First-principles data

Calculations on layered perovskite O4Sr2Ti (+2% (110) biaxial strain) with LAK yield an energy relative to the unstrained cell of 8.755 meV/atom and a mean in-plane stress, positive in tension of 5.191 GPa. With r²SCAN, we obtain for bcc Nb a density of states within about 0.2 eV of the Fermi level of 1.450 states/eV per atom and a mean Fermi velocity of 5.863 10⁵ m/s. Calculations on tetragonal ordered Ca0.5Sr0.5SnO3 (P4/mmm) with GGA-PBEsol yield a shear modulus (Hill average) of 88.15 GPa, a Young's modulus (Hill average) of 223.2 GPa, an elastic constant C11 of 311.8 GPa, an elastic constant C12 of 84.14 GPa and an elastic constant C13 of 81.74 GPa. As measured, MgO (Fm-3m) has a shear modulus of 129.4 GPa (periclase, 298 K, Voigt-Reuss-Hill average), a Young's modulus of 310 GPa (NaCl type, polycrystal), a Poisson's ratio of 0.18 (cubic) and a longitudinal speed of sound of 9.7 km/s (rock salt, polycrystal). Calculations on periclase (MgO) with GGA-PBE yield a shear modulus (Hill average) of 118.0 GPa, a Young's modulus (Hill average) of 280.5 GPa, an energy relative to the wurtzite structure of -69.88 meV/atom, a Poisson's ratio (Hill average) of 0.189 and a longitudinal speed of sound in a polycrystal of 9.399 km/s. With r²SCAN, we obtain for InGaAlN3 (P63mc) an elastic constant C13 of 97.59 GPa, an elastic constant C33 of 363.7 GPa, an elastic constant C44 of 73.01 GPa, a Poisson's ratio (Hill average) of 0.283, a Vickers hardness (empirical estimate) of 13.47 GPa and a longitudinal speed of sound in a polycrystal of 7.212 km/s. Calculations on monoclinic ordered Zr0.25Ti0.75N (C2/m) ((010) biaxial strain, ε∥ = +3%, ε⊥ = 0) with MACE-MPA-0 (machine-learned potential) yield an energy relative to the unstrained cell of 29.22 meV/atom and a mean in-plane stress, positive in tension of 14.12 GPa. With PBE+rVV10L, we obtain for Ag4PdNiSn2 (Pm) (+2% biaxial strain in the (001) plane, other dimensions held) a density of states within about 0.2 eV of the Fermi level of 0.425 states/eV per atom. Calculations on orthorhombic CrN4Nb3 (Imm2) (-0.5% (010) biaxial strain) with RPBE yield a density of states at the Fermi level of 0.360 states/eV per atom. Calculations on tetragonal ordered BaSe0.5S0.5 (P4/mmm) (+1.2% (001) biaxial strain) with GGA-PBEsol yield a volume of 34 Å³/atom. Calculations on rhombohedral MgPbSeTe (R3m) with vdW-DF yield a volume of 30 Å³/atom. Calculations on rhombohedral ordered In0.5Al0.5N (R-3m) with GGA-PBEsol yield a density of 6.762 g/cm³, a mean distance to the nearest neighbour of 2.139 Å, a lattice constant a of 3.076 Å, a lattice constant c of 15.27 Å and a mean distance from the In site to its 6 nearest neighbours of 2.288 Å. Calculations on CsCl-type LaMg (-0.5% (110) biaxial strain) with PET-OMAD-S (machine-learned potential) yield an energy relative to the unstrained cell of 0.374 meV/atom and a mean in-plane stress, positive in tension of -0.376 GPa. With GGA-PBEsol, we obtain for trigonal Mg4O8SiTi (P3m1) a volume of 11 Å³/atom. With MACE-MPA-0 (machine-learned potential), we obtain for PbC3O8 (Cmmm) a lowest optical phonon at the zone centre (negative if imaginary) of -676.4 cm⁻¹. With GGA-PBEsol, we obtain for orthorhombic HfO4Sn (Cmmm) (-1% axial strain in the [010] direction) a lattice constant a of 6.767 Å, a lattice constant b of 6.757 Å, a lattice constant c of 3.205 Å, a density of 8.185 g/cm³, a mean distance to the nearest neighbour of 2.067 Å and a shortest distance from O to its first shell of neighbours of 2.062 Å. Calculations on B2 MnNi (+1.2% (110) biaxial strain) with GGA-PBE (remark: not the ground state) yield a net moment of 0.0 μB/atom. Calculations on rhombohedral ordered BeCdSe0.5Te1.5 (R3m) with GGA-PBE yield a volume of 28 Å³/atom. Calculations on HgZn3S2Se2 (P3m1) with GGA-PBE yield a volume of 23 Å³/atom. With GFN1-xTB (tight binding), we obtain for orthorhombic Si5Sn (Imm2) a shear modulus (Hill average) of 39.18 GPa and a Young's modulus (Hill average) of 101.8 GPa. Calculations on rhombohedral Cr2Hf2N5Zr (R3m) (+1% (0001) biaxial strain) with GGA-PBEsol yield a density of states within about 0.2 eV of the Fermi level of 0.315 states/eV per atom, a spin polarisation near the Fermi level of -10.38 %, a largest spin moment on one atom of 2.385 μB, an energy relative to the unstrained cell of 3.118 meV/atom and a mean in-plane stress, positive in tension of 4.970 GPa. With SevenNet-0 (machine-learned potential), we obtain for monoclinic Hf2N4NbZr (P2/m) (+1.2% (001) biaxial strain) a volume of 12 Å³/atom. With GGA-PBEsol, we obtain for orthorhombic CoMn2Ni (Pmmm) (+2% (001) biaxial strain) a lattice constant a of 2.506 Å, a lattice constant b of 3.594 Å, a lattice constant c of 4.867 Å, a density of 8.617 g/cm³, a mean distance to the nearest neighbour of 2.418 Å and a shortest distance from Mn to its first shell of neighbours of 2.403 Å. Calculations on CoAl3 (P4/mmm) with GGA-PBE yield an elastic constant C13 of 64.55 GPa, an elastic constant C33 of 149.4 GPa, an elastic constant C44 of 7.48 GPa and a Poisson's ratio (Hill average) of 0.377. With GFN1-xTB (tight binding), we obtain for SiSn (P3m1) a volume of 27 Å³/atom. With GGA-PBEsol, we obtain for monoclinic Na6O8SiW (P2) (-0.5% (100) biaxial strain) a longest distance from W to its first shell of neighbours of 1.878 Å and a strain normal to the (100) plane of 0.258 %. With GGA-PBE, we obtain for tetragonal AgLaNb2O7 (I-4m2) (at 10 GPa) a theoretical smallest direct gap of 0.253 eV. Calculations on monoclinic Mg6Se8SnZn (C2/m) (-1% (001) biaxial strain) with PBE+D3(BJ) yield a theoretical band gap of 0.2 eV. Calculations on tetragonal ClCsFRb (P4mm) with HSE06@PBE yield a theoretical smallest direct gap of 6.316 eV. With GGA-PBEsol, we obtain for BaSb2 (C2/m) an energy of formation of -0.7 eV/atom. Calculations on TiNbGe2 (Cmmm) (at 7.5 GPa) with GGA-PBE yield a volume of 16 Å³/atom. With GGA-PBE, we obtain for orthorhombic Co3FeMn2Ni6 (Pmm2) an energy of formation of 0.0 eV/atom. With GGA-PBE, we obtain for rhombohedral AgZn (R-3m) (remark: doubtful: it includes the strain energy of another functional's geometry) an energy relative to the P4/mmm structure of 13.36 meV/atom.